Calculated properties

tetragonal (P4mm) PbTiO3(001) sandwiched between short-circuited Pt(001) electrodes, 17 cation planes thick, ending in TiO2, fcc Pt strained to fit the film, abrupt single-domain model, with Nb in place of all the outermost cations at its top interface, at the top electrode by PBEsol on r2SCAN+rVV10 geometries (remark: the same calculation in r2SCAN+rVV10 missed its lab check; a band edge may be pinned at the Fermi level; includes any change in the interface's bonding) -> change in the interfacial barrier E_C − E_F on ferroelectric switching (P away from minus toward the electrode) -0.27 eV
a shorted capacitor of tetragonal (P4mm) BaTiO3 (001) between Ag(001) electrodes, 17 cation planes thick, ending in TiO2, fcc Ag strained to fit the film, abrupt single-domain model by r2SCAN+rVV10 (remark: this method missed its lab check; sensitive to the k-mesh; sensitive to spin; carriers spilled into the film in r2SCAN+rVV10, so barriers and fields reflect a pinned band edge, not the interface; includes any change in the interface's bonding) -> change in the interfacial barrier E_C − E_F on ferroelectric switching (P away from minus toward the electrode) 0.05 eV, electron barrier change ΔΦ_n upon switching, scaled to the thick-film limit (polarization away from the electrode minus toward it) 0.09 eV, effective screening length 0.012 angstrom
orthorhombic (Pca2_1) Hf0.5Zr0.5O2(001) ferroelectric capacitor with W(110) electrodes at zero bias, 8 cation planes thick, ordered alloy, bcc W strained to fit the film, abrupt single-domain model, polarization counted from cubic fluorite, with Al in place of all the outermost cations and 1/2 O removed for each outermost cation at its top interface, at the bottom electrode by PBEsol on r2SCAN+rVV10 geometries (remark: the same calculation in r2SCAN+rVV10 missed its lab check; includes any change in the interface's bonding) -> change in the interfacial barrier E_C − E_F on ferroelectric switching (P away from minus toward the electrode) -0.35 eV
short-circuited MIM structure (insulator: wurtzite AlN(0001), electrodes: NiSi2(110)), monodomain film of 8 cation layers, NiSi2 in the fluorite structure strained to match it, abrupt interfaces by LDA on r2SCAN+rVV10 geometries (remark: the same calculation in r2SCAN+rVV10 missed its lab check; an electrode reconstructed; includes any change in the interface's bonding) -> change in the interfacial barrier E_C − E_F on ferroelectric switching (P away from minus toward the electrode) -0.57 eV
orthorhombic (Pca2_1) Hf0.5Zr0.5O2(001) ferroelectric capacitor with Ti-terminated TiN(111) electrodes at zero bias, 8 cation planes thick, ordered alloy, rock-salt TiN strained to fit the film, abrupt single-domain model, polarization counted from cubic fluorite, with Ti in place of all the outermost cations at its top interface, at the top electrode by LDA on r2SCAN+rVV10 geometries (remark: the same calculation in r2SCAN+rVV10 missed its lab check; sensitive to spin; includes any change in the interface's bonding) -> change in the interfacial barrier E_C − E_F on ferroelectric switching (P away from minus toward the electrode) 0.53 eV
P4mm PbTiO3(001) slab between two IrO2-terminated SrIrO3(001) electrodes held at the same potential, t_FE = 17 cation layers, PbO-terminated, cubic perovskite SrIrO3 strained to the FE lattice, sharp interfaces, single domain by LDA on r2SCAN+rVV10 geometries (remark: the same calculation in r2SCAN+rVV10 missed its lab check; a band edge is near the Fermi level in r2SCAN+rVV10, so carriers may spill into the film; includes any change in the interface's bonding) -> change in the interfacial barrier E_C − E_F on ferroelectric switching (P away from minus toward the electrode) 0.95 eV
metal-ferroelectric-metal stack of (111)-oriented Pca2_1 ZrO2 and Cu(111) electrodes at zero bias, MFM stack with abrupt interfaces, single-domain FE of 6 cation layers, FCC copper strained to the FE lattice, P counted from nonpolar cubic fluorite by PBEsol on r2SCAN+rVV10 geometries (remark: the same calculation in r2SCAN+rVV10 missed its lab check; the electrode is strained by up to 5.3%; includes any change in the interface's bonding) -> change in the interfacial barrier E_C − E_F on ferroelectric switching (P away from minus toward the electrode) 0.14 eV
orthorhombic (Pca2_1) Hf0.5Zr0.5O2(001) ferroelectric capacitor with Mo(110) electrodes at zero bias, 8 cation planes thick, ordered alloy, bcc Mo strained to fit the film, single domain, polarization counted from cubic fluorite, with Si in place of all the outermost cations at its top interface, at the bottom electrode by PBEsol with a finer k-mesh on r2SCAN+rVV10 geometries (remark: the same calculation in r2SCAN+rVV10 missed its lab check; an interface reacted; includes any change in the interface's bonding) -> change in the interfacial barrier E_C − E_F on ferroelectric switching (P away from minus toward the electrode) 0.03 eV
a shorted capacitor of tetragonal (P4mm) PbTiO3 (001) between RuO2-ended SrRuO3(001) electrodes, 21 cation planes thick, ending in PbO, cubic perovskite SrRuO3 strained to fit the film, abrupt single-domain model by r2SCAN+rVV10 (remark: this method missed its lab check; carriers spilled into the film in r2SCAN+rVV10, so barriers and fields reflect a pinned band edge, not the interface; includes any change in the interface's bonding) -> change in the interfacial barrier E_C − E_F on ferroelectric switching (P away from minus toward the electrode) 1.41 eV, electron barrier change ΔΦ_n upon switching, scaled to the thick-film limit (polarization away from the electrode minus toward it) 1.77 eV, effective screening length 0.085 angstrom
orthorhombic (Pca2_1) ZrO2(001) ferroelectric capacitor with Mo(110) electrodes at zero bias, 6 cation layers in the film, Mo (bcc, Im-3m) strained to the film's in-plane lattice, sharp-interface monodomain model, P defined with respect to cubic fluorite by LDA on r2SCAN+rVV10 geometries (remark: the same calculation in r2SCAN+rVV10 missed its lab check; the film is so thin that its interfaces distort its middle; includes any change in the interface's bonding) -> change in the interfacial barrier E_C − E_F on ferroelectric switching (P away from minus toward the electrode) 0.11 eV
capacitor at V = 0 (film: wurtzite AlN (0001), both electrodes: TaC (111) with Ta termination), 8-cation-layer monodomain film, abrupt interfaces, NaCl-type TaC strained to match by TASK on r2SCAN+rVV10 geometries (remark: the same calculation in r2SCAN+rVV10 missed its lab check; includes any change in the interface's bonding) -> change in the interfacial barrier E_C − E_F on ferroelectric switching (P away from minus toward the electrode) 0.94 eV
wurtzite-phase Al0.75Sc0.25N (0001) layer between two grounded Ti-terminated TiB2 (0001) contacts, monodomain layer 8 cation planes thick, lower-fraction cation ordered into zigzag chains, abrupt junctions, TiB2 (AlB2 prototype) strained to be commensurate with the layer by LDA on r2SCAN+rVV10 geometries (remark: the same calculation in r2SCAN+rVV10 missed its lab check; the electrode is strained by up to 6.8%; includes any change in the interface's bonding) -> change in the interfacial barrier E_C − E_F on ferroelectric switching (P away from minus toward the electrode) -0.36 eV
wurtzite-phase Al0.86Sc0.14N(0001) layer between two platinum (111) contacts held at the same potential, single-domain film of 8 cation layers, minority cations ordered in zigzag chains, sharp interfaces, fcc Pt electrodes strained to the film lattice by LDA on r2SCAN+rVV10 geometries (remark: the same calculation in r2SCAN+rVV10 missed its lab check; includes any change in the interface's bonding) -> change in the interfacial barrier E_C − E_F on ferroelectric switching (P away from minus toward the electrode) -0.18 eV
wurtzite-phase AlN(0001) layer between two platinum (111) contacts held at the same potential, t_FE = 12 cation layers, Pt (FCC) strained to match the FE, single domain, abrupt metal/FE interfaces by r2SCAN+rVV10 (remark: this method missed its lab check; an electrode reconstructed; includes any change in the interface's bonding) -> change in the interfacial barrier E_C − E_F on ferroelectric switching (P away from minus toward the electrode) 0.06 eV, electron barrier change ΔΦ_n upon switching, scaled to the thick-film limit (polarization away from the electrode minus toward it) 0.06 eV, effective screening length 0.002 angstrom
P4mm BaTiO3(001) slab between two RuO2-terminated SrRuO3(001) electrodes held at the same potential, t_FE = 25 cation layers, BaO-terminated, cubic perovskite SrRuO3 strained to the FE lattice, sharp interfaces, single domain by LDA on r2SCAN+rVV10 geometries (remark: the same calculation in r2SCAN+rVV10 missed its lab check; sensitive to spin; a band edge is near the Fermi level in r2SCAN+rVV10, so carriers may spill into the film; includes any change in the interface's bonding) -> change in the interfacial barrier E_C − E_F on ferroelectric switching (P away from minus toward the electrode) 0.81 eV
orthorhombic (Pca2_1) HfO2(001) ferroelectric capacitor with Rh(111) electrodes at zero bias, MFM stack with abrupt interfaces, single-domain FE of 8 cation layers, FCC rhodium strained to the FE lattice, P counted from nonpolar cubic fluorite by PBEsol on r2SCAN+rVV10 geometries (remark: the same calculation in r2SCAN+rVV10 missed its lab check; the electrode is strained by up to 5.8%; includes any change in the interface's bonding) -> change in the interfacial barrier E_C − E_F on ferroelectric switching (P away from minus toward the electrode) -0.37 eV
a shorted capacitor of wurtzite GaN (0001) between B-ended ZrB2(0001) electrodes, 8 cation planes thick, AlB2-type ZrB2 strained to fit the film, abrupt single-domain model by PBEsol on r2SCAN+rVV10 geometries (remark: the same calculation in r2SCAN+rVV10 missed its lab check; sensitive to the k-mesh; a band edge is near the Fermi level in r2SCAN+rVV10, so carriers may spill into the film; includes any change in the interface's bonding) -> change in the interfacial barrier E_C − E_F on ferroelectric switching (P away from minus toward the electrode) -1.23 eV
orthorhombic (Pca2_1) Hf0.5Zr0.5O2(111) ferroelectric capacitor with Ru(0001) electrodes at zero bias, 6 cation planes thick, ordered alloy, at -2% biaxial strain, hcp Ru strained to fit the film, abrupt single-domain model, polarization counted from cubic fluorite by PBEsol on r2SCAN+rVV10 geometries (remark: the same calculation in r2SCAN+rVV10 missed its lab check; includes any change in the interface's bonding) -> change in the interfacial barrier E_C − E_F on ferroelectric switching (P away from minus toward the electrode) -0.20 eV
shorted ferroelectric capacitor with P4mm KNbO3(001) meeting the terminal Ru plane of RuAl(001) at both interfaces, thickness 17 cation planes, terminated by KO, RuAl in the CsCl structure strained to match the ferroelectric, abrupt junctions, single-domain state by TASK on r2SCAN+rVV10 geometries (remark: the same calculation in r2SCAN+rVV10 missed its lab check; the electrode is strained by up to 5.8%; sensitive to the k-mesh; carriers spilled into the film in r2SCAN+rVV10, so barriers and fields reflect a pinned band edge, not the interface; includes any change in the interface's bonding) -> change in the interfacial barrier E_C − E_F on ferroelectric switching (P away from minus toward the electrode) 0.52 eV
MFM capacitor at 0 V (ferroelectric: Pca21 Hf0.5Zr0.5O2 (001), both electrodes: Co-terminated CoSi2 (001)), 8 cation layers thick, ordered alloy, fluorite-type CoSi2 strained to match the film, abrupt interfaces, single domain, polarization referenced to cubic fluorite by PBEsol with a finer k-mesh on r2SCAN+rVV10 geometries (remark: the same calculation in r2SCAN+rVV10 missed its lab check; the electrode is strained by up to 5.1%; includes any change in the interface's bonding) -> change in the interfacial barrier E_C − E_F on ferroelectric switching (P away from minus toward the electrode) -1.04 eV
capacitor at V = 0 (film: wurtzite Ga0.67Sc0.33N (0001), both electrodes: TaN (111) with Ta termination), 8 cation monolayers, zigzag-chain minority-cation order, rs-TaN epitaxially strained to the film, single-domain state by PBEsol with a finer k-mesh on r2SCAN+rVV10 geometries (remark: the same calculation in r2SCAN+rVV10 missed its lab check; the electrode is strained by up to 6.5%; an interface reacted; includes any change in the interface's bonding) -> change in the interfacial barrier E_C − E_F on ferroelectric switching (P away from minus toward the electrode) 0.70 eV
tetragonal (P4mm) PbZr0.5Ti0.5O3(001) sandwiched between short-circuited Cu(001) electrodes, 17 cation planes thick, ending in PbO, ordered alloy, fcc Cu strained to fit the film, single domain by PBEsol with a finer k-mesh on r2SCAN+rVV10 geometries (remark: the same calculation in r2SCAN+rVV10 missed its lab check; an interface reacted; includes any change in the interface's bonding) -> change in the interfacial barrier E_C − E_F on ferroelectric switching (P away from minus toward the electrode) 0.13 eV
wurtzite-phase GaN(0001) layer between two rhodium (111) contacts held at the same potential, t_FE = 8 cation layers, Rh (FCC) strained to match the FE, single domain, abrupt metal/FE interfaces by PBEsol with a finer k-mesh on r2SCAN+rVV10 geometries (remark: the same calculation in r2SCAN+rVV10 missed its lab check; includes any change in the interface's bonding) -> change in the interfacial barrier E_C − E_F on ferroelectric switching (P away from minus toward the electrode) -0.17 eV
wurtzite-phase AlN(0001) layer between two tungsten (110) contacts held at the same potential, t_FE = 8 cation layers, W (bcc) strained to the FE, abrupt interfaces, single domain by PBEsol on r2SCAN+rVV10 geometries (remark: the same calculation in r2SCAN+rVV10 missed its lab check; includes any change in the interface's bonding) -> change in the interfacial barrier E_C − E_F on ferroelectric switching (P away from minus toward the electrode) -0.81 eV
a shorted capacitor of polar (Pca21) ZrO2 (001) between RhAl(110) electrodes, 8 cation planes thick, CsCl-type RhAl strained to fit the film, abrupt single-domain model, polarization counted from cubic fluorite by RPBE on r2SCAN+rVV10 geometries (remark: the same calculation in r2SCAN+rVV10 missed its lab check; includes any change in the interface's bonding) -> change in the interfacial barrier E_C − E_F on ferroelectric switching (P away from minus toward the electrode) -0.22 eV
wurtzite-phase ZnO(0001) layer between two platinum (111) contacts held at the same potential, t_FE = 8 cation layers, Pt (FCC) strained to match the FE, single domain, abrupt metal/FE interfaces by PBEsol on r2SCAN+rVV10 geometries (remark: the same calculation in r2SCAN+rVV10 missed its lab check; carriers spilled into the film in r2SCAN+rVV10, so barriers and fields reflect a pinned band edge, not the interface; includes any change in the interface's bonding) -> change in the interfacial barrier E_C − E_F on ferroelectric switching (P away from minus toward the electrode) -0.59 eV
a shorted capacitor of wurtzite Al0.67Sc0.33N (0001) between Ti-ended TiN(111) electrodes, 8 cation planes thick, ordered alloy with zigzag chains of the rarer cation, at +1% biaxial strain, rock-salt TiN strained to fit the film, abrupt single-domain model by LDA on r2SCAN+rVV10 geometries (remark: the same calculation in r2SCAN+rVV10 missed its lab check; includes any change in the interface's bonding) -> change in the interfacial barrier E_C − E_F on ferroelectric switching (P away from minus toward the electrode) -0.91 eV
a shorted capacitor of wurtzite AlN (0001) between Cr(110) electrodes, 8 cation planes thick, bcc Cr strained to fit the film, abrupt single-domain model by r2SCAN+rVV10 (remark: this method missed its lab check; includes any change in the interface's bonding) -> change in the interfacial barrier E_C − E_F on ferroelectric switching (P away from minus toward the electrode) -0.83 eV, electron barrier change ΔΦ_n upon switching, scaled to the thick-film limit (polarization away from the electrode minus toward it) -0.80 eV, effective screening length -0.026 angstrom
wurtzite-phase ZnO(0001) layer between two aluminum (111) contacts held at the same potential, 8 cation planes thick, fcc Al strained to fit the film, single domain by LDA on r2SCAN+rVV10 geometries (remark: the same calculation in r2SCAN+rVV10 missed its lab check; an electrode reconstructed; an interface reacted; sensitive to the k-mesh; carriers spilled into the film in r2SCAN+rVV10, so barriers and fields reflect a pinned band edge, not the interface; includes any change in the interface's bonding) -> change in the interfacial barrier E_C − E_F on ferroelectric switching (P away from minus toward the electrode) -0.02 eV
wurtzite-phase Al0.67Sc0.33N(0001) layer between two platinum (111) contacts held at the same potential, 8 cation planes thick, ordered alloy with zigzag chains of the rarer cation, fcc Pt strained to fit the film, abrupt single-domain model, with 2/3 N added for each outermost cation at its top interface, at the bottom electrode by spin-polarized r2SCAN+rVV10 on geometries relaxed without spin (remark: the same calculation in r2SCAN+rVV10 missed its lab check; an electrode reconstructed; includes any change in the interface's bonding) -> change in the interfacial barrier E_C − E_F on ferroelectric switching (P away from minus toward the electrode) -0.32 eV
shorted ferroelectric capacitor with P4mm PbTiO3(001) meeting the terminal Ir plane of IrAl(001) at both interfaces, 16 cation planes thick, ending in TiO2 below and PbO above, CsCl-type IrAl strained to fit the film, abrupt single-domain model, at the bottom electrode by r2SCAN+rVV10 (remark: this method missed its lab check; the electrode is strained by up to 8.3%; carriers spilled into the film in r2SCAN+rVV10, so barriers and fields reflect a pinned band edge, not the interface; includes any change in the interface's bonding) -> change in the interfacial barrier E_C − E_F on ferroelectric switching (P away from minus toward the electrode) 1.02 eV, electron barrier change ΔΦ_n upon switching, scaled to the thick-film limit (polarization away from the electrode minus toward it) 1.10 eV, effective screening length 0.053 angstrom
wurtzite-phase Al0.67Sc0.33N(0001) layer between two vanadium (001) contacts held at the same potential, 8 cation planes thick, ordered alloy with zigzag chains of the rarer cation, bcc V strained to fit the film, single domain by spin-polarized r2SCAN+rVV10 on geometries relaxed without spin (remark: the same calculation in r2SCAN+rVV10 missed its lab check; the electrode is strained by up to 5.4%; an interface reacted; a band edge is near the Fermi level in r2SCAN+rVV10, so carriers may spill into the film; includes any change in the interface's bonding) -> change in the interfacial barrier E_C − E_F on ferroelectric switching (P away from minus toward the electrode) 0.82 eV